Calculated properties

At the GGA-PBEsol level, BeHg3S2Se2 (Fmm2) (+1% biaxial strain in the (001) plane) shows an E$_{strained}$ − E$_{unstrained}$ of 0.872 meV per atom and a mean in-plane normal stress in the tension-positive convention of 0.591 GPa. According to r²SCAN, cubic potassium metatantalate (under +3.6% shear between [001] and [110]) has an E$_{strained}$ − E$_{unstrained}$ of 5.538 meV per atom and a shearing stress (τ) of 3.881 GPa. At the MACE-MPA-0+D3(BJ) (machine-learned potential) level, α-divanadium pentoxide ((100) plane strained biaxially by +3%, remaining dimensions unchanged) shows an E$_{strained}$ − E$_{unstrained}$ of 9.584 meV per atom and a mean in-plane normal stress in the tension-positive convention of 3.570 GPa. At the PET-OMat-S (machine-learned potential) level, rutile VO2 (P42/mnm) (+1% uniaxial strain along [110]) shows an E$_{strained}$ − E$_{unstrained}$ of 1.279 meV per atom and a uniaxial stress (tension positive) of 3.838 GPa. At the PET-OMat-S+D3(BJ) (machine-learned potential) level, MgZnO2 (P-6m2) (+3% biaxial strain in the (10-10) plane) shows an E$_{strained}$ − E$_{unstrained}$ of 9.960 meV per atom and a mean in-plane normal stress in the tension-positive convention of 4.608 GPa. According to r²SCAN, hexagonal dilithium peroxide ((10$\bar{1}$0) plane strained biaxially by +1.6%, remaining dimensions unchanged) has an E$_{strained}$ − E$_{unstrained}$ of 1.564 meV per atom and a mean in-plane normal stress in the tension-positive convention of 3.004 GPa. According to r²SCAN+rVV10, 1T-SnSe2 (P-3m1) (+2% uniaxial strain along [0001]) has an E$_{strained}$ − E$_{unstrained}$ of 0.721 meV per atom and a uniaxial stress (tension positive) of 0.461 GPa. At the MACE-MPA-0+D3(BJ) (machine-learned potential) level, Hf1 O8 Ti1 Zr2 (Pm, No. 6) (under biaxial strain of +3% in the (001) plane) shows an E$_{strained}$ − E$_{unstrained}$ of 9.649 meV per atom and a mean in-plane normal stress in the tension-positive convention of 2.498 GPa.